Simulation summary

When Zn3MgO4 in Pmm2 (+1.5% equibiaxial strain in (001)) is calculated with revPBE (remark: doubtful), the directionally averaged hole effective mass (harmonic mean) is 0.680 mₑ. When AlB7N8 in Fmm2 (external pressure of 0.5 GPa) is calculated with r²SCAN+D3(BJ) (remark: doubtful), the directionally averaged hole effective mass (harmonic mean) is 1.313 mₑ. When AlGa2N3 in P3m1 (shear strain of +4.5% between the [1-100] and [0001] directions) is calculated with WC, the directionally averaged hole effective mass (harmonic mean) is 0.456 mₑ. When HfTiS4 in P21/m is calculated with DFT-PBE (remark: doubtful), the directionally averaged hole effective mass (harmonic mean) is 0.363 mₑ. We ran mBJ on Ta2YLuO8 in P2 and found that its directionally averaged hole effective mass (harmonic mean) is 3.485 mₑ. When MoWSe2Te2 in P-6m2 (+1.5% equibiaxial strain in (0001)) is calculated with revPBE (remark: doubtful: the gap is so narrow that the bands may be inverted), the directionally averaged hole effective mass (harmonic mean) is 0.586 mₑ. When TiZr2HfO8 in P2 (external pressure of 3 GPa) is calculated with DFT-PBE (remark: doubtful), the directionally averaged hole effective mass (harmonic mean) is 2.778 mₑ. When magnesium antimonate in P-421m is calculated with DFT-r2SCAN (remark: doubtful), the directionally averaged hole effective mass (harmonic mean) is 5.617 mₑ.